{"formula": "Cu", "sg": "Fm-3m", "case": "Mn-H pair (Mn on Cu's site and interstitial H), 108-site supercell, 1.80 Å apart, sharing 3 host neighbours, H beside 3 Cu", "xc": "r²SCAN", "shortest hydrogen-copper distance [angstrom]": 1.62}